{"compound": "H:Si(100)-2×1 with both atoms of every dimer singly terminated", "system": "reaction Si-H* + Ti(NMe2)4 → Si-NMe2* + TiH(NMe2)3 (ligand's swap with surface hydrogen), 1.18 nm² cell", "method": "r2SCAN+rVV10", "d(Si–N) of the new bond in the product [Å]": 1.73}
{"compound": "H-covered 2×2 InN(0001) with adsorbed N adatoms", "system": "reaction SiH4(g) + H* → SiH3* + H2(g) (exchange with a surface group; the molecule's Si atom gives one of its own H atoms to the leaving group, and takes the surface's) at a surface N adatom, 1.30 nm² cell", "method": "r2SCAN+rVV10", "d(Si-N) of the new bond, product [Å]": 1.66, "d(Si-H) of the new bond, product [Å]": 1.49}